Calculations on Mg on In's site next to P on In's site in zinc-blende InP (F-43m) (charge 0, C1 symmetry, atom: the defect's P, with 4 P as neighbours) with DFT (r2SCAN) (remark: further local modes may be missing) yield an Einstein frequency along the stiffest axis (all other atoms fixed) of 302 1/cm, a middle principal Einstein frequency of the atom with the rest of the lattice held fixed of 287 1/cm and a ν̃_E (softest axis, all other atoms fixed) of 228 1/cm.
With DD-PBE0 on HSE06 geometries, we obtain for Au on Si's site next to S on Si's site in diamond cubic Si (Fd-3m) (charge +1, spin 1, about C3v symmetry, nucleus: Si with 4 Si at 2.35 to 2.36 Å, 5.9 Å from the atom with the most spin, mean of 3 alike) (remark: the ground state is unsure; the isotropic part lacks core polarization) an isotropic ²⁹Si hyperfine parameter A_iso of -5.43 MHz and a b(²⁹Si) (A∥ = a + 2b) of -1.43 MHz.
Calculations on interstitial F near the Si4O5N2/Si(001) interface (z = 0.6 Å into a-Si4O5N2 (z = 0 at interface 2), nearest bonded atoms 1 Si at q = +1 and 1 Si at q = -1) with hybrid DFT (HSE06) (remark: one site in one model; includes a wider rearrangement of the stack; its rebonding leaves an atom further out short of a bond; this method missed its lab check) yield a (+1/0) charge transition level above the Si VBM of 0.68 eV, a depth of the (+1/0) transition level below the Si conduction band edge of 0.45 eV, an E_t − E_v (+1/0), a-Si4O5N2 of 2.91 eV and a trap depth below the conduction band of amorphous Si4O5N2, +1/0 transition of 3.09 eV.
Calculations on potassium diffusion by exchange with a vacancy in moly disilicide (I4/mmm) (replacing silicon, with a silicon-site vacancy as its partner) with PBEsol on r2SCAN geometries (remark: the same calculation in r2SCAN missed its lab check; may not be converged with the cell's size) yield an activation energy of diffusion at a fixed vacancy concentration of 0.29 eV.
Calculations on a Ga atom (bonded to 4 O; 3.28 Å from the defect) at interstitial H (charge +1; as a hydroxyl; nearest metals Ga at 2.2 Å, Zn at 2.4 Å, Ga at 2.7 Å, In at 2.8 Å and In at 2.9 Å) in In-Ga-Zn oxide (amorphous, 1:4:1 metal atomic ratio) with DFT (r2SCAN) (remark: not checked against measurements; a learned potential made the glass; without the cell's charged background, about 0.2 eV higher per unit of positive charge; with the core hole its sign may differ) yield an initial-state chemical shift of the Ga 1s binding energy from its mean in the defect-free film of 0.21 eV and a Ga 1s BE shift (initial state only, same atom, defective minus pristine) of 0.26 eV.
Calculations on an O vacancy with 2 N in place of 2 O beside it near the interface of amorphous Al2O3 on monolayer MoS2 (1.5 Å into the amorphous Al2O3 from interface 1) with HSE06+D3(BJ) (remark: one site in one model; its depth differs with its charge) yield a net spin polarization N↑ − N↓ in charge state +3 of 1 Bohr magnetons and a peak single-atom spin from Hirshfeld population analysis, on N, in the +3 charge state of 0.66 Bohr magnetons.
Calculations on a Ga atom (neighbours O at 1.91, 1.94, 2.01 and 2.08 Å; H at 1.55 Å; nearest metal In at 3.04 Å; 1.55 Å from the defect) at interstitial H (charge -1; as H on metal; nearest metals Ga at 1.6 Å, In at 2.8 Å, In at 3.1 Å, In at 3.3 Å and Ga at 3.3 Å) in In-Ga-Zn oxide (amorphous, 4:1:1 metal atomic ratio) with r2SCAN ΔSCF (remark: not checked against measurements; a learned potential made the glass; usually not the lowest form at this charge; without the cell's charged background, about 0.2 eV higher per unit of positive charge) yield a gallium 2p core-level binding energy minus its mean value in the film without defects of -0.70 eV.
Calculations on an added Si atom (bonded to 4 N at 1.71 to 1.80 Å; 6.8 Å into the amorphous Si3N4 from the interface) at interstitial Si (charge +2; 6.8 Å into the amorphous Si3N4 from the interface) in a stack of SiO2 on Si3N4 with HSE06 ΔSCF (remark: atoms' shifts narrowly missed their lab check; one small model of the interface; includes a wider rearrangement of the stack; a bond of the stack has broken; the frozen core made Si's shifts 12% too large in test molecules; not converged with the cell's size) yield a core-level shift (CLS) of Si 2p from its mean binding energy inside the pristine (defect-free) amorphous Si3N4 of 1.06 eV.
Calculations on an In atom (bonded to 5 O; 3.90 Å from the defect) at interstitial H (charge -1; as H on metal; nearest metals Ga at 1.5 Å, Ga at 2.7 Å, Ga at 2.8 Å, Ga at 3.2 Å and Zn at 3.3 Å) in low-density a-InGaZnO4 (ρ = 5.53 g/cm³) with HSE06 on r2SCAN geometries (remark: such values missed their lab check, which had only other elements; a learned potential made the glass; usually not the lowest form at this charge; includes a lasting rearrangement of the glass) yield a ¹¹⁵In quadrupolar coupling constant C_Q of 305 MHz.
Calculations on a selenium-for-oxygen substitution in orthorhombic molybdic oxide (at the 4c position, 1 × Mo at ⟨d⟩ = 1.67 Å) with r2SCAN+rVV10 with HSE06 band edges (remark: a lower state may be missing; a further charge may be stable) yield a most positive stable charge state of 6 e and a lowest stable net charge of 0.00 e.
Calculations on a C atom (in C10H28GeO2SbSi2; bonded to 3 H and Si; one of 6 alike) of the adsorbed product of the step O-Ge(OEt)3* + Sb(SiMe3)3 → O-Ge(OEt)2(Sb(SiMe3)2)* + SiMe3(OEt) (earlier: Ge(OEt)4 binds at O-H and loses OEt as EtOH) on α-cristobalite SiO2(101) surface with 4.9 single silanol groups per nm² (θ = 0.61 nm⁻²) with r2SCAN+rVV10 (remark: the product may have lower forms) yield a shortest C–H bond length of 1.09 angstrom, a C-H bond length (max) of 1.10 angstrom, a bonded C–Si distance of 1.86 angstrom and a perpendicular height above the outermost heavy atom of the adsorbate-free substrate of 2.4 angstrom.
Calculations on a pair made of interstitial lithium and a strontium-for-hafnium substitution in monoclinic hafnium dioxide (charge-state-specific ground-state geometry) with DD-r2SCAN (remark: not checked against measurements) yield a ΔV_rel (q = -1, E_F = E_V) of 17.2 Å^3, an Ω_rel for q = -1 with E_F at the conduction-band minimum of 15.9 Å^3, a change in formation energy per unit tensile biaxial strain in the (001) plane for charge state -1 with the Fermi level at the valence band maximum of -335 meV/% and a strain derivative of the defect formation energy under uniaxial tension along [100], charge state -1, Fermi level at the VBM of -171 meV/%.
Calculations on Al substituting for Si at the Σ3 (112)[1-10] symmetric tilt grain boundary in fluorite CoSi2 (2.89 solute atoms per nm²) with PBEsol + Landauer transport (remark: the same calculation in r2SCAN missed its lab check on pure metals' clean boundaries; may not be converged) yield an excess specific resistance relative to the clean boundary of 0.15 fΩ m², a RA product of 1.75 fΩ m², a mean electron reflection probability of 58.9 % and a ballistic Landauer conductance per unit area of 0.3364 ×10¹⁵ S/m².
With BEEF-vdW on rev-vdW-DF2 geometries, we obtain for an ordered monolayer of the amine C12H27N (R-NH2 → RNH2*, R = dodecyl) on bare tetragonal SrTiO3(001), SrO-ended (3.3 molecules/nm², 1 per cell) (remark: this kind of calculation missed its lab check; such changes were mostly too negative) a Φ_coated − Φ_uncoated (step in E_vac at zero band bending) of 0.18 eV.
Calculations on the N-decorated Σ3(111)/[1-10] coherent twin GB in fcc-Ir (interstitial segregant, 5.21 atoms/nm² of boundary) with PBEsol+SOC + Landauer transport (remark: the same calculation in r2SCAN missed its lab check on pure metals' clean boundaries; may not be converged) yield an excess specific resistance relative to the clean boundary of 0.412 fΩ m², a RA product of 0.550 fΩ m², a mean electron reflection probability of 49.9 % and a ballistic Landauer conductance per unit area of 0.9082 ×10¹⁵ S/m².
With r2SCAN+rVV10, we obtain for a shorted capacitor of polar (Pca21) Hf0.5Zr0.5O2 (001) between V-ended VN(111) electrodes (8 cation planes thick, ordered alloy, rock-salt VN strained to fit the film, abrupt single-domain model, polarization counted from cubic fluorite, polarized from bottom to top, with one O moved from the film's outermost layer into the electrode at the bottom interface, one per 79 Å², neutral cell, planes counted from the interface that the polarization points away from) (remark: not checked against measurements; an electrode reconstructed; the defect may be spread over several sites) a layer-resolved defect-induced band shift vs. E_F (cation layer 1) of 0.14 eV, a layer-resolved defect-induced band shift vs. E_F (cation layer 2) of 0.15 eV, a layer-resolved defect-induced band shift vs. E_F (cation layer 3) of 0.12 eV, a layer-resolved defect-induced band shift vs. E_F (cation layer 4) of 0.10 eV, a layer-resolved defect-induced band shift vs. E_F (cation layer 5) of 0.07 eV and a layer-resolved defect-induced band shift vs. E_F (cation layer 6) of 0.04 eV.